Simulation summary

Formula & Symmetry & Functional & Result \\
\hline
PdNi$_2$O$_4$ & Cmmm & HSE & electronic permittivity 5.61; refractive index 2.37; birefringence 0.566; reflectance below the gap 0.165; electronic polarisability 10.8 Å³ per formula unit \\
CuF$_3$ & Im-3 & r2SCAN and HSE06 & electronic permittivity 4.15; ionic permittivity 2.77; refractive index 2.04; birefringence 0.000; reflectance below the gap 0.116; electronic polarisability 5.70 Å³ per formula unit \\